HSE06+D3 run on C12H4N2O2 in P-1 finished: average volume per atom = 11.4 Å³/atom
MS2 run on Mn₂N in Pnnm, under biaxial strain of +2% in the (001) plane finished: magnetic moment per atom = 1.62 μB/atom
HSEsol run on ScBiO3 in Cc, at 10 GPa finished: calculated bandgap = 3.50 eV
MS2 run on PbHfN2 in P4/nmm, on the lattice of BaHfN2 finished: hole effective mass (harmonic mean over directions) = 0.279 m₀
GGA-PBEsol run on GaAl₄AsSb₄ in Imm2, at 4 GPa finished: average volume per atom = 26.2 Å³/atom
MGGAC run on MoPt₂Se₆ in C2/m finished: density of states N(E) averaged over approximately EF ± 0.2 eV = 0.251 states/eV per atom, spin polarization ratio near the Fermi energy = 74.15 %, maximum local spin moment = 1.937 Bohr magnetons
GGA-PBEsol run on TaW₆Cu in P4/mmm (remark: without LO-TO splitting) finished: maximum zone-center phonon frequency (no LO-TO splitting) = 215 cm-1
PET-OMat-S (machine-learned potential) run on InPd₄BiSb₂ in Cc finished: isotropic aggregate VS = 1.565 km/s, Debye temperature from elastic wave velocities = 189.4 K
GGA-PBEsol run on Ag12Sn3Sb in Fmm2 finished: density of states N(E) averaged over approximately EF ± 0.4 eV = 0.252 states/eV per atom
DFT-LDA run on TiRh6Au2 in Immm finished: density of states N(E) averaged over approximately EF ± 0.2 eV = 1.204 states/eV per atom
rVV10 run on RuN₃O₃Cl in P6₃mc (remark: without LO-TO splitting) finished: maximum zone-center phonon frequency (no LO-TO splitting) = 1782 cm-1
r²SCAN run on PdPt₂AsTe in P2₁/m, in the unit cell of PdNi₂AsTe finished: mean nearest-neighbour distance = 2.459 Å, mean distance between the Pt site and its first-shell neighbors = 2.703 Å
DFT-LDA run on PdTe₂Br₆ in P1̄ (remark: doubtful) finished: hole effective mass (harmonic mean over directions) = 1.712 m₀
HSE run on Al2B6N5P3 in P3m1, +1% uniaxial strain along [1-100] finished: calculated bandgap = 0.98 eV
DFT-LDA run on Na₂InNiF₈ in P2/m finished: maximum local spin moment = 0.771 Bohr magnetons
r²SCAN run on W2Pt2AlCu in P21/m, -3% biaxial strain in the (001) plane finished: εzz (z normal to the (001) plane) = 3.280 %